{"compound": "Zr₆PtSe₂", "space_group": "P6̄2m, No. 189", "method": "r2SCAN", "ω_p [eV]": 3.00, "root mean square (RMS) electron velocity on the Fermi surface [×10⁵ m/s]": 4.20, "figure of merit ρ_0λ [×10⁻¹⁶ Ω m²]": 24.0, "min. plasma freq. [eV]": 1.53, "max. plasma freq. [eV]": 4.72, "electrical resistivity times electron mean free path (ρ·λ) for transport along the best axis [×10⁻¹⁶ Ω m²]": 10.1}
{"compound": "TiRhPtIn", "space_group": "I4̄m2, No. 119", "method": "r2SCAN", "ω_p [eV]": 2.29, "root mean square (RMS) electron velocity on the Fermi surface [×10⁵ m/s]": 4.14, "figure of merit ρ_0λ [×10⁻¹⁶ Ω m²]": 42.4, "min. plasma freq. [eV]": 1.78, "max. plasma freq. [eV]": 3.06, "electrical resistivity times electron mean free path (ρ·λ) for transport along the best axis [×10⁻¹⁶ Ω m²]": 25.8}
{"compound": "Mg2Pd8Te", "space_group": "Immm", "method": "r2SCAN", "ω_p [eV]": 3.85, "root mean square (RMS) electron velocity on the Fermi surface [×10⁵ m/s]": 5.34, "figure of merit ρ_0λ [×10⁻¹⁶ Ω m²]": 18.5, "min. plasma freq. [eV]": 3.62, "max. plasma freq. [eV]": 4.04, "electrical resistivity times electron mean free path (ρ·λ) for transport along the best axis [×10⁻¹⁶ Ω m²]": 16.9}
{"compound": "Tb₂Al", "space_group": "Pnma, No. 62", "method": "r2SCAN", "ω_p [eV]": 2.36, "root mean square (RMS) electron velocity on the Fermi surface [×10⁵ m/s]": 2.74, "figure of merit ρ_0λ [×10⁻¹⁶ Ω m²]": 25.1, "min. plasma freq. [eV]": 2.05, "max. plasma freq. [eV]": 2.73, "electrical resistivity times electron mean free path (ρ·λ) for transport along the best axis [×10⁻¹⁶ Ω m²]": 20.0}
{"compound": "K₂TaTe₃O₁₂", "space_group": "R3̄m, No. 166", "method": "r2SCAN", "ω_p [eV]": 1.88, "root mean square (RMS) electron velocity on the Fermi surface [×10⁵ m/s]": 3.74, "figure of merit ρ_0λ [×10⁻¹⁶ Ω m²]": 54.7, "min. plasma freq. [eV]": 1.78, "max. plasma freq. [eV]": 1.93, "electrical resistivity times electron mean free path (ρ·λ) for transport along the best axis [×10⁻¹⁶ Ω m²]": 48.5}
{"compound": "MgAu5Ge", "space_group": "P4/mmm", "method": "r2SCAN", "ω_p [eV]": 6.97, "root mean square (RMS) electron velocity on the Fermi surface [×10⁵ m/s]": 10.1, "figure of merit ρ_0λ [×10⁻¹⁶ Ω m²]": 10.6, "min. plasma freq. [eV]": 6.62, "max. plasma freq. [eV]": 7.14, "electrical resistivity times electron mean free path (ρ·λ) for transport along the best axis [×10⁻¹⁶ Ω m²]": 10.2}
{"compound": "La₈ScMg₂", "space_group": "C2/m, No. 12", "method": "r2SCAN", "ω_p [eV]": 2.39, "root mean square (RMS) electron velocity on the Fermi surface [×10⁵ m/s]": 2.42, "figure of merit ρ_0λ [×10⁻¹⁶ Ω m²]": 22.3, "min. plasma freq. [eV]": 2.02, "max. plasma freq. [eV]": 2.80, "electrical resistivity times electron mean free path (ρ·λ) for transport along the best axis [×10⁻¹⁶ Ω m²]": 17.0}
{"compound": "Ca₂LaZn₂Ge₂", "space_group": "R3̄m, No. 166", "method": "r²SCAN+rVV10", "ω_p [eV]": 2.43, "root mean square (RMS) electron velocity on the Fermi surface [×10⁵ m/s]": 3.51, "figure of merit ρ_0λ [×10⁻¹⁶ Ω m²]": 30.6, "min. plasma freq. [eV]": 1.94, "max. plasma freq. [eV]": 2.65, "electrical resistivity times electron mean free path (ρ·λ) for transport along the best axis [×10⁻¹⁶ Ω m²]": 27.1}